DFT results

Within HSE06+D3, ScLuSe2BrCl (Pmm2) (lattice fixed to that of LuScS2BrCl) (remark: without LO-TO splitting) is found to have an ω_max(Γ) of 307 1/cm.

GaV4SiC2 (P-6m2) was studied in PET-OMat-S (machine-learned potential) (remark: without LO-TO splitting), where its ω_max(Γ) equals 680 1/cm.

Bi4Sb2S3 (P-3m1) ((0001) biaxial strain, ε = +2.25%) was studied in LDA (remark: without LO-TO splitting), where its ω_max(Γ) equals 212 1/cm.

LaAu2InO4 (P-3m1) was studied in HSE06 (remark: without LO-TO splitting), where its ω_max(Γ) equals 670 1/cm.

the hafnium zirconium gallium nitride Hf5ZrGa2N2 (Amm2) was studied in r²SCAN (remark: without LO-TO splitting), where its ω_max(Γ) equals 541 1/cm.

Within PET-OMat-S (machine-learned potential), NbVIr2 (P4/mmm) (remark: without LO-TO splitting) is found to have an ω_max(Γ) of 287 1/cm.

BiCuSeTe (R-3m) was studied in r²SCAN (remark: without LO-TO splitting), where its ω_max(Γ) equals 167 1/cm.

the Ti-Ru-Bi compound Ti2Ru3Bi2 (R3m) was studied in r²SCAN (remark: without LO-TO splitting), where its ω_max(Γ) equals 251 1/cm.